compound, space group, system, functional, mean outward relaxation of the nearest neighbours around the defect [Å], largest atomic shift in the host crystal [Å]
AgCuGa, P-6m2, "point defect Ag_Cu^{0}, 36-atom cell", DFT (r2SCAN), 0.066, 0.098
La3Pd8Cu, Cm, "neutral Pd vacancy (site 1 of 4), 36-atom cell", DFT (r2SCAN), 0.032, 0.631
In2GaAl2N5, I-4m2, "point defect v_N^{0} (next to 2 Al and 2 In), 50-atom cell", DFT (r2SCAN), 0.012, 0.229
weberite strontium pyroantimonate, -, "point defect v_O^{0} (site 1 of 3), 44-atom cell", hybrid DFT (HSE06), -0.066, 0.149
BaCaCuBiO5, P4mm, "neutral Ca vacancy, 36-atom cell", DFT (r2SCAN), 0.242, 0.330
SrLa3Au4, P4/mmm, "point defect Sr_La^{0} (site 3 of 3), 32-atom cell", DFT (r2SCAN), 0.097, 0.097
CaNi4AsP2, P4/mmm, "neutral As-on-P antisite, 32-atom cell", DFT (r2SCAN), 0.130, 0.145
VPt6Pd, P4/mmm, "point defect Va_Pt^{0} (next to 2 Pd, 8 Pt and 2 V), 32-atom cell", DFT (r2SCAN), -0.074, 0.153